Calculated properties

* SiP2O7 (P63/m): r2SCAN meta-GGA E_f -2.50 eV per atom
* IrZn2Sb (P6_3cm): r²SCAN+rVV10 volumetric mass density 10.65 g cm⁻³, energy above the convex hull of competing phases 228 meV/atom, cohesive energy 3.53 eV per atom, Fermi-level density of states 0.34 per eV per atom
* Ti4Cr2InSn (P-4m2), double counting: fixed, bands: pbesol, kelvin: 600: PBEsol+DMFT at 600 K with a fixed double counting, paramagnetic DMFT gap in the paramagnetic phase 0.0 eV, long-time local moment from DMFT 2.16 μ_B, instantaneous local moment (DFT+DMFT) 3 μ_B
* KNbSe2 (Cm): r²SCAN+rVV10 volumetric mass density 5.10 g cm⁻³, energy above the convex hull of competing phases 33 meV/atom, cohesive energy 4.45 eV per atom
* Cu2TiO4 (I4/mmm): r2SCAN meta-GGA largest local moment 0.49 μ_B, magnetization 0.00 T, absolute value of the spin polarization at EF 0.00 %, energy of the lowest non-ferromagnetic order relative to the ferromagnetic state -44 meV per magnetic atom
* TiSi2N4 (P4_122): r2SCAN meta-GGA V/N 9.1 Å3/atom
* BaCoTe3 (P4mm): r2SCAN meta-GGA volumetric mass density 5.77 g cm⁻³, energy above the convex hull of competing phases 203 meV/atom, cohesive energy 3.46 eV per atom, Fermi-level density of states 0.40 per eV per atom
* CoGaSe3 (Cmc2_1): r²SCAN+rVV10 volumetric mass density 5.74 g cm⁻³, energy above the convex hull of competing phases 44 meV/atom, cohesive energy 3.71 eV per atom
* 1T-zirconium(IV) sulfide (P-3m1): r²SCAN+rVV10 volumetric mass density 3.76 g cm⁻³, energy above the convex hull of competing phases -55 meV/atom, cohesive energy 5.84 eV per atom [observed: density 3.87 g/cm³ (C6 (CdI2 type), 298 K), cohesive energy 5.98 eV per atom (heats of formation)]
* Ba2Fe2Zn2As3P (P4mm): r2SCAN meta-GGA volumetric mass density 5.92 g cm⁻³, energy above the convex hull of competing phases 19 meV/atom, cohesive energy 3.61 eV per atom, Fermi-level density of states 0.04 per eV per atom
* YTi4Mn2 (I4/mmm): r2SCAN meta-GGA shear elastic modulus 41 GPa, modulus of elasticity 105 GPa
* Sc4Pt4BiSb3 (P-43m), (110) surface plane: r2SCAN meta-GGA surface formation energy 1.56 J m⁻²
* FePd2Ge3 (Pnma): GGA-PBEsol shear elastic modulus 67 GPa, modulus of elasticity 176 GPa
* NiTh4N4 (I4/mmm): r²SCAN, quasi-harmonic to first order coefficient of linear thermal expansion parallel to c at 300 K from DFT with the r2SCAN functional 7.1 10⁻⁶/K
* SnMoN2 (Pmn2_1): r²SCAN+rVV10 magnetic moment 0.00 μ_B/atom
* Ba3Fe2O8 (C2/m), (11-2) surface: r2SCAN meta-GGA surface formation energy 0.53 J m⁻²
* cubic cobalt monoxide (Fm-3m): r2SCAN meta-GGA E_f -1.07 eV per atom [observed: formation enthalpy -55.2 kcal/mol (298 K)]
* MgTaSbO6 (P3): r²SCAN+rVV10 volumetric mass density 6.89 g cm⁻³, energy above the convex hull of competing phases 33 meV/atom, cohesive energy 5.91 eV per atom
* FeCN3H6S2 (P-1): r²SCAN+rVV10 shear elastic modulus 7 GPa, modulus of elasticity 20 GPa
* Ni6V2O11 (P-3): r²SCAN+U compression modulus 45 GPa
* Ag2HfGeO5 (Pnma): r2SCAN meta-GGA V/N 13.2 Å3/atom
* Nb2MoO6 (P2_1/c): r2SCAN meta-GGA E_f -2.55 eV per atom
* orthorhombic chromium mononitride (Pmmn): GGA-PBEsol shear elastic modulus 153 GPa, modulus of elasticity 387 GPa [observed: CrN (Fm-3m): Young's modulus 400 GPa (298 K)]
* ScTi4Co3Pd12 (R3m): GGA-PBEsol E_f -0.59 eV per atom